Calculated properties

Q: What does DFT-HSE06 give for Ta₂Nb₂W₇Mo [P3m1, No. 156]?
A: The near-Fermi-level density of states (DOS, window half-width ≈ 0.4 eV) is 0.389 states/eV per atom.